Computed values

Q: What does PET-OMat-S+D3(BJ) (machine-learned potential) give for In2SSe2 (P-3m1)?
A: The stiffness matrix element C44 is 10.42 GPa and the isotropic Poisson ratio (VRH) is 0.299.

Q: What does LDA give for MoZrN2 (P-6m2)?
A: The density of states N(E) averaged over approximately E_F ± 0.2 eV is 0.508 states/eV per atom.